Calculated properties

At the transition-state theory on PBEsol with r2SCAN+rVV10's prefactor level, an isolated Bi adatom at the A-type step (square microfacet) of Ag(111) (remark: the same calculation in r2SCAN+rVV10 missed its lab check on barriers) shows a rate constant k(25 °C) per path for descent of the step by hopping of 17 s⁻¹, a rate constant k(100 °C) per path for descent of the step by hopping of 2500 s⁻¹, a rate constant k(250 °C) per path for descent of the step by hopping of 750000 s⁻¹ and a rate constant k(400 °C) per path for descent of the step by hopping of 1.8e+07 s⁻¹.
At the transition-state theory on PBEsol with r2SCAN+rVV10's prefactor level, a single Cr atom adsorbed at the B step edge (triangular microfacet) of Ir(111) (remark: the same calculation in r2SCAN+rVV10 missed its lab check on barriers) shows a rate constant k(25 °C) per path for descent of the step by hopping of 4.9e+06 s⁻¹, a rate constant k(100 °C) per path for descent of the step by hopping of 6.7e+07 s⁻¹, a rate constant k(250 °C) per path for descent of the step by hopping of 1.3e+09 s⁻¹ and a rate constant k(400 °C) per path for descent of the step by hopping of 6.8e+09 s⁻¹.
At the transition-state theory on r2SCAN+rVV10 level, an isolated Mg adatom at the A-type step (square microfacet) of Cu(111) (remark: this method missed its lab check on barriers) shows a rate constant k(25 °C) per path for descent of the step by hopping of 14000 s⁻¹, a rate constant k(100 °C) per path for descent of the step by hopping of 630000 s⁻¹, a rate constant k(250 °C) per path for descent of the step by hopping of 4.8e+07 s⁻¹ and a rate constant k(400 °C) per path for descent of the step by hopping of 5.4e+08 s⁻¹.
According to transition-state theory on r2SCAN+rVV10 with PBEsol's prefactor, a single Al adatom at an A step (with a square microfacet) of Zr(0001) (remark: this method missed its lab check on barriers; the slab's magnetism may be an artefact) has a rate constant k(25 °C) per path for descent of the step by hopping of 9.7e-09 s⁻¹, a rate constant k(100 °C) per path for descent of the step by hopping of 0.00014 s⁻¹, a rate constant k(250 °C) per path for descent of the step by hopping of 8.1 s⁻¹ and a rate constant k(400 °C) per path for descent of the step by hopping of 3500 s⁻¹.